Calculated properties

crystal & case & method & ground-state multiplicity \\
\hline
gaseous RhCl2F & - & ωB97M-V//ωB97X-D3(BJ) & 3 \\
gaseous CrCp(OH)⁺ & cation of: (cyclopentadienyl)(hydroxo)chromium & ωB97M-V//ωB97X-D3(BJ) & 4 \\